Calculations on orthorhombic FeSe2 (under uniaxial strain of +3% in the [001] direction) with DFT-PBE (remark: doubtful; without LO-TO splitting) yield a highest phonon wavenumber at q = 0 (without LO–TO splitting) of 301 cm^-1.